WC predicts that the (1 1 0) zinc-blende Si0.5Ge0.5 surface (7.9 Å film, hydrogen-capped) has a CBM depth below vacuum of 3.31 eV.
LDA predicts that the (1 0 0) ordered Si1.5Ge0.5C surface [I-4m2] (9.8 Å film) has an electron work function of 4.60 eV.
LDA gives a freestanding sheet of mercury tin selenide (HgSnSe3) [P3m1] (2 layers) an average DOS within approximately ±0.2 eV of the Fermi level of 0.451 states/eV per atom.
GGA-PBEsol gives the (11-20) ordered In0.2Ga0.6Al0.2P surface [R3m] (3.9 Å film) an ionization potential of 5.64 eV.
optB86b-vdW predicts that the (100) surface of Ge2SiC [Pmn21] (9.3 Å film) has an electron work function of 4.65 eV.
GGA-PBEsol predicts that Zn6P3IBr2 [P31m] has a cell volume per atom of 24.0 Å^3/atom.
optB88-vdW predicts that a (001)-oriented film of strontium palladium oxide (Sr2PdO3) (about 13 Å thick, with Pb for the outermost Sr) has a computed band gap of 0.00 eV.
r²SCAN gives the (0 0 1) plumbous fluoride surface [P4_12_12] (6.0 Å film) a surface energy σ of 0.39 J m⁻².
LDA predicts that BaGe2 [Fddd] has a computed band gap of 0.00 eV. In the lab, BaGe2 (orthorhombic, Pnma) shows a band gap of 1.0 eV.
GGA-PBEsol predicts that the point defect Sc_Ti in titanium nickel silicide (TiNiSi2) [P4/mmm] (1 in 8) has a lattice parameter a of 3.774 angstrom, a c lattice constant of 3.533 angstrom, a mean distance between the dopant and its 12 nearest neighbours of 2.652 angstrom and a change in average atomic volume of 1.214 %.
PET-OMat-S (machine-learned potential) gives the point defect Cd_Na in sodium molybdenum sulfide (NaMo3S3) [P6_3/m] (1 in 4) an energy of substitution of 1.98 eV.
r²SCAN gives the (1 0 0) palladium diselenide surface [Pa-3] (9.3 Å film) an average DOS within approximately ±0.2 eV of the Fermi level of 0.395 states/eV per atom.